A vanadium dopant on a B site in c-BN (charge +1, spin 1/2, about D2d symmetry, nucleus: B with 4 N at 1.53 to 1.57 Å, 2.63 Å from the atom with the most spin, mean of 8 alike) was studied in HSE06 hybrid DFT, where its quadrupole coupling eQVzz/h of ¹¹B equals -0.44 MHz, its field-gradient asymmetry η equals 0.61, its net spin on the atom (in its Voronoi cell) equals 0.008 electrons, its net s spin on the atom (in its PAW sphere) equals 0.002 electrons and its net p spin on the atom (in its PAW sphere) equals 0.005 electrons.